At the r2SCAN+rVV10 level, GaAlSb2 (11-20) [R3m, No. 160] shows a surface energy of 0.73 J/m².